Calculations on Ir on Si's site in diamond cubic Si (Fd-3m) (charge 0, spin 1/2, about C3v symmetry, nucleus: Si with 4 Si at 2.36 Å, 7.79 Å from the atom with the most spin, mean of 3 alike) with DD-PBE0 on HSE06 geometries (remark: rough, as it's sensitive to the k-mesh; the isotropic part lacks core polarization) yield an isotropic ²⁹Si hyperfine coupling a of -2.69 MHz and an axial ²⁹Si hyperfine coupling b (A∥ = a + 2b) of -1.02 MHz.